Crystal & Symmetry & System & Functional & Result \\
\hline
Sc4GeO8 & C2/m & (100) face, 10.1 Å thick layer & r2SCAN & surface energy 1.30 J/m² \\
La2Ni9Si & Cmmm & neutral v_La center, 36 atoms/cell & HISS & density of states within about 0.4 eV of the Fermi level 0.474 states/eV per atom \\